hybrid DFT (HSE06) run on Ti2SnS5 [P21/m] finished: calculated VBM–CBM gap = 0.9 eV
DFT (r2SCAN) run on NaLi2NbO4 [Pmn2_1] finished: magnetization M = 0.0 μB/atom